DFT results

We ran r2SCAN on a 2H-aluminium phosphide(10-10) slab (13.4 Å slab) and found that its surface formation energy is 0.92 J m-2.

When a CuCoSi2(010) slab (space group No. 26) (11.5 Å slab) is calculated with LDA (remark: doubtful: it includes the strain energy of another functional's geometry), the surface formation energy is 2.16 J m-2.

We ran PBEsol on a TaZrC2(110) slab (space group No. 123) (6.9 Å slab) (remark: doubtful: it includes the strain energy of another functional's geometry) and found that its surface formation energy is 1.81 J m-2.

We ran LDA on the (001) surface of α-cristobalite GeO2 (space group P41212) (5.5 Å film) and found that its surface formation energy is 1.82 J m-2.

When a chalcopyrite GaP0.5As0.5(110) slab (5.9 Å slab) is calculated with PBEsol, the surface formation energy is 0.84 J m-2.

We ran PBEsol on the (11-20) surface of Al2AsSb (space group R3m) (12.7 Å film) (remark: doubtful: it includes the strain energy of another functional's geometry) and found that its surface formation energy is 0.63 J m-2.

When an ordered Sc0.75Al0.25N(100) slab (space group No. 139) (6.6 Å slab) is calculated with PET-OMat-S (machine-learned potential), the surface formation energy is 1.08 J m-2.

We ran PBE+D4 on the (11-20) surface of wurtzite InP (space group P63mc) (6.3 Å film) and found that its surface formation energy is 0.78 J m-2. Experiment gives InP (F-43m) a surface energy of 0.86 J/m² (single crystal, (110) face, indentation bend fracture).